DFT results

HSEsol gives CsCaMg3P3 (Pmm2) a theoretical band gap of 1.8 eV. DFT (r2SCAN) gives ordered CuIn0.5Ga0.5Te2 (110) (#82) a surface energy of 0.4 J/m2. r2SCAN linear response, Monte Carlo gives NiAs-type NiSe a Néel temperature by linear response of 616 K. DFT (r2SCAN) predicts that BaSrAlRuO6 (#216) has a density of 6.28 g/cm³ and a cohesive energy of 5.64 eV/atom.